First-principles data

La-doped antipolar Pbca HfO2 (La on 12.5% of cation sites, compensating vacancies on 3.12% of O sites) with the dopants filling adjacent cation planes normal to the polar-phase c axis one after another, Hf28La4O62 supercell, cell shape and volume relaxed to zero stress; r²SCAN+rVV10; effective coordination number of La 7.1; mean bond length of La 2.429 Å; effective coordination number of Hf 6.5; mean bond length of Hf 2.128 Å; effective coordination number of O 3.3; mean bond length of O 2.141 Å
gaseous In(vinyl)2, name: divinylindium; binary-encounter-Bethe (BEB) theory on G0W0 levels//ωB97X-D3(BJ) (remark: not checked against measurements); electron energy at the peak of the ionization cross section 70 eV
an adlayer of NH on Al-terminated D023-ZrAl3(110), 1.47 nm² cell; rev-vdW-DF2 (remark: not checked against measurements); mean formation energy per adsorbate (0.7 per nm², against NH3(g) and H2(g)) -1.07 eV; mean formation energy per adsorbate (2.0 per nm², against NH3(g) and H2(g)) -1.06 eV; mean formation energy per adsorbate (4.1 per nm², against NH3(g) and H2(g)) -1.02 eV; mean formation energy per adsorbate (6.1 per nm², against NH3(g) and H2(g)) -0.98 eV; mean formation energy per adsorbate (8.2 per nm², against NH3(g) and H2(g)) -0.95 eV; mean formation energy per adsorbate (10.2 per nm², against NH3(g) and H2(g)) -0.91 eV
gas-phase oxidative addition Pt(acac)2 + CH4 → PtH(acac)2(CH3), acac: acetylacetonate; ωB97X-D3(BJ); transition-state entropy at 298 K and 1 bar (relative to the separated reactants, singlet path, step 1 of 2) -88.2 J/(mol K); zero-point contribution to the transition-state enthalpy (relative to the separated reactants, singlet path, step 1 of 2) -0.9 kJ/mol
reaction Ru(acac)2(CO)2* → Ru(CH3C(O)CC(CH3)O)(acac)(CO)2* + H* on Al-terminated RuAl(100) precovered with 2.5 CH3 per nm², 1.61 nm² cell, acac: acetylacetonate; harmonic transition-state theory on optB88-vdW//rev-vdW-DF2 (remark: the same calculation in rev-vdW-DF2 missed its lab check on clean surfaces' barriers; the barrier may be far too high, as the path may not begin at the reactant's lowest pose; may be too fast, as any rise to the separated fragments isn't counted); log10 of the forward rate constant in s⁻¹ (200 °C) -2.8; log10 of the forward rate constant in s⁻¹ (300 °C) 0.0; log10 of the forward rate constant in s⁻¹ (400 °C) 1.9
hydroxylated α-Al2O3(0001), with 15.3 bridging OH per nm², reaction O-H* + NiCp2 → O-Ni(C5H5)* + CpH (first ligand exchange), 1.37 nm² cell; ωB97M-V//r²SCAN+rVV10 (remark: r2SCAN+rVV10 missed its lab check on barriers); activation barrier (from the adsorbed state) 1.92 eV; transition-state energy (relative to the separated reactants) 1.10 eV; reverse barrier (from an intermediate) 1.21 eV; overall barrier (largest rise from any state to a later one, desorption included) 1.92 eV
Co substituting for Si at the (101) twin boundary in C54 TiSi2, one solute atom per 0.80 nm², with a the shortest axis and c the longest; r²SCAN (remark: not checked against measurements); segregation energy from a substitutional site in bulk TiSi2 (negative if bound) (most stable site) -1.03 eV
Pt(111) surface with a 1/4 ML (2×2) oxygen overlayer in fcc hollow sites, surface O atom (bonded to Pt, and to Ru of the adsorbate; 0.9 Å above the adsorbate-free surface's top heavy atom) beside the adsorbed product of the step RuCp2 → Ru(C5H5)* + C5H5*, surface coverage 0.94 nm⁻²; r²SCAN on r²SCAN+rVV10 geometries (remark: the program warned about the relaxation's electronic state; the product may have lower forms); Bader charge of O (ground state) -0.72 e; Bader charge of O (with the core hole, counting its charge) -0.58 e
gaseous Cr(C6H6)(CO)2⁻, doublet, anion of: (benzene)dicarbonylchromium; ωB97X-D3(BJ); zero-point energy 3.196 eV
Ge–O bond cleavage in Ge(OGeH3)2(OH)-OGeH3 (a cluster model of GeO2) by F⁻ in aqueous solution, associative pathway, 3 additional explicit waters, etchant concentration 1 mol/L; ωB97M-V/C-PCM//B3LYP-D4 (remark: this method missed its lab check); Gibbs energy of the product complex relative to the separated reactants (25 °C) 8.0 kJ/mol
4H-SiC [P63mc], oxygen interstitial neighboring silicon on the carbon site, ground-state configuration in each charge state; HSE (remark: its two charges lie on unlike sites or axes; not checked against measurements); transition level above valence band (+2/0) 1.37 eV; pressure coefficient of the transition level's height above the valence band (+2/0) 18 meV/GPa; pressure coefficient of the transition level's depth below the conduction band (+2/0) -15 meV/GPa
gas-phase oxidative addition Rh(EtCp) + H2O → RhH(EtCp)(OH); PBE0-D3(BJ)//ωB97X-D3(BJ) (remark: the same calculation in ωB97M-V missed its lab check on transition metals' reaction enthalpies); reaction enthalpy at 298 K -111.2 kJ/mol